Simulation summary

Task: estimate the DFT (r2SCAN) result for the TiNb2C2(10-1) surface (space group C2/c).
Answer: E_surf 2.01 J/m^2

Q: What does hybrid DFT (HSE06) give for LaDyIn2O6 (space group Pmn21) (remark: 4f levels left out)?
A: The calculated band gap is 4.29 eV.

Task: estimate the Boltzmann equation in r2SCAN result for Cu3GaS4 (space group I-42m).
Answer: coherence fraction κC/(κP + κC) at 300 K from r2SCAN BTE calculations 0.84 % and average phonon linewidth-to-frequency ratio at 300 K from the Boltzmann transport equation with r2SCAN 1.97 %

Task: estimate the DFT (r2SCAN) result for LN-type zinc metastannate.
Answer: r2SCAN phonon thermal conductivity in the a direction at 300 K from Boltzmann transport theory 7.69 W m⁻¹ K⁻¹, b-axis κl at T = 300 K obtained by solving the BTE with the r²SCAN functional 7.69 W m⁻¹ K⁻¹, c-axis lattice thermal conductivity at 300 K from the Boltzmann transport equation with r2SCAN 8.82 W m⁻¹ K⁻¹, mean free path above which phonons carry half of the heat at 300 K (Boltzmann transport, r²SCAN) 59.8 nm, isotropic average of the lattice thermal conductivity tensor at 300 K without isotopic disorder (phonon Boltzmann equation, r2SCAN meta-GGA) 8.17 W m⁻¹ K⁻¹ and four-phonon (4ph) share of scattering among the phonons responsible for heat transport at 300 K from the Peierls–Boltzmann equation in r2SCAN 12.4 %

Q: What does harmonic phonons (r2SCAN, with PBEsol+U's Born charges) give for Li4FeSbTe2O12 (space group P1)?
A: The r2SCAN ZPE is 73.8 meV/atom, the r²SCAN maximum phonon frequency ω_max is 807 cm⁻¹, the DFT (r2SCAN) frequency of the lowest-lying period-doubling lattice mode (imaginary taken as negative) is 44 cm⁻¹, the r2SCAN ratio of the top to the bottom of the first phonon gap (1 if gapless) is 1.03 and the CV per unit volume at 298 K (r²SCAN, harmonic) is 3.004 MJ/(m³·K).

Q: What does DFT (r2SCAN) give for the (100) surface of pyrite-type PtSb2 (space group Pa-3)?
A: The IP is 4.79 eV.

Q: What does DFT (r2SCAN) give for TiVC2 (space group C2/m)?
A: The r2SCAN square-wire resistivity ρ (w = 8 nm, T = 300 K) is 43.4 uOhm cm.

Q: What does DFT (r2SCAN) give for CaY4Si3O13 (space group P63)?
A: The ΔEf is -3.58 eV per atom.

Task: estimate the DFT (r2SCAN) result for the (112) surface of Fe13Ir3 (space group P4/mmm).
Answer: E_surf 2.68 J/m^2

Task: estimate the DFT (r2SCAN) result for yttrium oxyselenide (Y2O2Se) (space group P-3m1).
Answer: ΔEf -3.42 eV per atom

Task: estimate the r2SCANh result for BaW2O6 (space group C2/m).
Answer: calculated minimum direct energy gap 2.41 eV, crystallographic density Dx 7.37 g cm⁻³ and formation energy ΔEcp relative to the most competing phases 66 meV/atom

Q: What does DFT (r2SCAN) give for Sc5Pt2Sb (space group I4/mcm)?
A: The energy width of the hyperbolic regime is 0.00 eV, the chroma C* is 10, the color coordinate L* is 71, the redness (a*) is 9, the colour coordinate b* is 5 and the minimum plasma energy over polarizations is 1.57 eV.